Computed values

## ZnCaAsCl, Te replacing Cl (TeCl) in a sheet, substitution level 1/8
DFT-LDA results
remark: doubtful
work function: 5.2 eV

## rhombohedral SnAg3Mg4 (space group R-3m, #166), neutral Mg on the Sn site (MgSn), periodic cell with 32 atoms
DFT-LDA results
N(E) within ~0.4 eV of EF: 0.280 states/eV per atom

## W2S3Te (space group P2/m), neutral Te-on-W antisite (next to 5 S and 1 Te), 24-atom cell
DFT-LDA results
remark: doubtful
total magnetization of the cell: 0.238 μB
maximum local spin moment: 0.043 μB

## rhombohedral HgCd4S4Se (space group R3m, #160), (11-20) face, 6.2 Å slab
r2SCAN+D3(BJ) results
calculated electronic band gap: 1.8 eV

## tetragonal Pt2ScSi2 (space group P4/nmm, #129)
r²SCAN results
calculated electronic band gap: 0.0 eV

## orthorhombic PdZrSi (space group Pnma, #62), neutral Pd on the Zr site (PdZr), 24-site supercell, all Δμ = 0 relative to the elemental phases
GGA-PBEsol results
energy of formation: 2.2 eV

## C16N8H48BrCl3 (space group P1)
r²SCAN results
enthalpy of formation: -0.3 eV/atom

## orthorhombic Fe2UB6 (space group Immm, #71), neutral native B interstitial (B(i)), 27-site supercell, all Δμ = 0 relative to the elemental phases
DFT-LDA results
remark: doubtful: it includes the strain energy of another functional's geometry
energy of formation: 3.3 eV

## PtIr2Fe, (100)-oriented slab, ~8 Å thick, outermost Fe replaced by Mn
DFT-LDA results
work function: 5.2 eV

## monoclinic In9Rh2 (space group P21/c, #14), (001) face, 4.8 Å slab
r²SCAN results
N(E) within ~0.2 eV of EF: 0.539 states/eV per atom

## Mg2Pd2Ag9Au3 (space group Amm2)
r²SCAN results
N(E) within ~0.4 eV of EF: 0.313 states/eV per atom
alloy formation enthalpy from the I4/mmm parent compounds MgPdAu6 and MgPdAg6: -5.867 meV atom⁻¹

## orthorhombic ZrHfN2 (space group Pmmn, #59), Na replacing Hf (NaHf), substitution level 1/8
GGA-PBEsol results
substitution energy: 3.4 eV

## alpha-YSF (space group P4/nmm, #129), As replacing S (AsS), substitution level 1/8
MACE-MPA-0+D3(BJ) (machine-learned potential) results
substitution energy: 3.1 eV

## RhAgP2O8 (space group C2/m), neutral P vacancy, 36-atom cell, from the pure elements
GGA-PBEsol results
energy of formation: 8.9 eV

## tetragonal W3Si4 (space group I4/mmm, #139)
r²SCAN results
N(E) within ~0.2 eV of EF: 0.169 states/eV per atom

## EuPt2Si2 (space group Fmmm), neutral Si-on-Pt antisite, 30-atom cell
GGA-PBEsol results
remark: doubtful: the average over energy may be far from the value at the Fermi level itself, and can even change the other way
N(E) within ~0.4 eV of EF: 1.427 states/eV per atom